DFT results

ML PbI2 contacted by HfTe2 by r²SCAN+rVV10 with HSE06 band edges (remark: this method failed a lab check: a barrier's change between two contacts, against spectra) → p-SBH 1.93 eV
Hf3Ti on top of amorphous HfO2 by r²SCAN with HSE06 band edges (remark: a learned potential made the glass; doubtful) → p-SBH 4.25 eV
Sc on top of amorphous HfSiO4 by r²SCAN with HSE06 band edges (remark: a learned potential made the glass; doubtful) → p-SBH 5.20 eV
Sr3Hf on top of amorphous SiO2 by r²SCAN with HSE06 band edges (remark: a learned potential made the glass; doubtful) → p-SBH 6.28 eV
NbPt on top of amorphous HfO2 by r²SCAN with HSE06 band edges (remark: a learned potential made the glass; doubtful) → p-SBH 3.82 eV
Pt3Pd on top of amorphous ZrO2 by r²SCAN with HSE06 band edges (remark: a learned potential made the glass; doubtful) → p-SBH 2.81 eV
Sr3Fe on top of amorphous ZrO2 by r²SCAN with HSE06 band edges (remark: a learned potential made the glass; doubtful) → p-SBH 4.33 eV
Cr3Zr on top of amorphous SiO2 by r²SCAN with HSE06 band edges (remark: a learned potential made the glass; doubtful) → p-SBH 5.48 eV
film of MoSi2(101) on Bi2O2Te(101) by r²SCAN+rVV10 with HSE06 band edges (remark: this method failed a lab check: a barrier's change between two metals on one substrate) → p-SBH 0.916 eV
Ru3Ag on top of amorphous SiO2 by r²SCAN with HSE06 band edges (remark: a learned potential made the glass; doubtful) → p-SBH 5.25 eV
Tl3Ir on top of amorphous Al2O3 by r²SCAN with HSE06 band edges (remark: a learned potential made the glass; doubtful) → p-SBH 4.65 eV
Re3Ti on top of amorphous HfO2 by r²SCAN with HSE06 band edges (remark: a learned potential made the glass; doubtful) → p-SBH 4.03 eV
Ni3W on top of amorphous Al2O3 by r²SCAN with HSE06 band edges (remark: a learned potential made the glass; doubtful) → p-SBH 3.98 eV
CaPd on top of amorphous HfO2 by r²SCAN with HSE06 band edges (remark: a learned potential made the glass; doubtful) → p-SBH 4.54 eV
Rh3Au on amorphous SiO2 by r²SCAN with HSE06 band edges (remark: a learned potential made the glass; doubtful) → p-SBH 4.46 eV
Ir3Hf on amorphous HfSiO4 by r²SCAN with HSE06 band edges (remark: a learned potential made the glass; doubtful) → p-SBH 4.37 eV
film of YH2(111) on Bi2GeTe4(0001), coincidence cell 2 by r²SCAN+rVV10 with HSE06 band edges (remark: this method failed a lab check: a barrier's change between two metals on one substrate) → p-SBH 0.746 eV
Mg on top of amorphous Al2O3 by r²SCAN with HSE06 band edges (remark: a learned potential made the glass; doubtful) → p-SBH 4.96 eV
Pt3Co on top of amorphous SiO2 by r²SCAN with HSE06 band edges (remark: a learned potential made the glass; doubtful) → p-SBH 4.16 eV
ML Bi2Se3 contacted by NiTe2 by r²SCAN+rVV10 with HSE06 band edges (remark: this method failed a lab check: a barrier's change between two contacts, against spectra) → p-SBH 1.54 eV
Cd on top of amorphous HfO2 by r²SCAN with HSE06 band edges (remark: a learned potential made the glass; doubtful) → p-SBH 4.00 eV
WZr on top of amorphous SiO2 by r²SCAN with HSE06 band edges (remark: a learned potential made the glass; doubtful) → p-SBH 5.51 eV
film of RuAl(100) on PbSe(100), coincidence cell 2 by r²SCAN+rVV10 with HSE06 band edges (remark: this method failed a lab check: a barrier's change between two metals on one substrate) → p-SBH 0.388 eV
FePd on top of amorphous ZrO2 by r²SCAN with HSE06 band edges (remark: a learned potential made the glass; doubtful) → p-SBH 3.32 eV
CoZr on top of amorphous SiO2 by r²SCAN with HSE06 band edges (remark: a learned potential made the glass; doubtful) → p-SBH 5.81 eV
Co3Sc on amorphous HfO2 by r²SCAN with HSE06 band edges (remark: a learned potential made the glass; doubtful) → p-SBH 4.19 eV
W3Hf on amorphous Al2O3 by r²SCAN with HSE06 band edges (remark: a learned potential made the glass; doubtful) → p-SBH 4.59 eV
Zr3Nb on top of amorphous HfO2 by r²SCAN with HSE06 band edges (remark: a learned potential made the glass; doubtful) → p-SBH 4.31 eV
IrTl on top of amorphous HfSiO4 by r²SCAN with HSE06 band edges (remark: a learned potential made the glass; doubtful) → p-SBH 4.81 eV
ML BiOCl contacted by Mo(111) by r²SCAN+rVV10 with HSE06 band edges (remark: the sheet didn't stay whole; this method failed a lab check: a barrier's change between two contacts, against spectra) → p-SBH 4.12 eV
AlSb on top of amorphous ZrO2 by r²SCAN with HSE06 band edges (remark: a learned potential made the glass; doubtful) → p-SBH 4.20 eV
Re3Bi on top of amorphous ZrO2 by r²SCAN with HSE06 band edges (remark: a learned potential made the glass; doubtful) → p-SBH 3.48 eV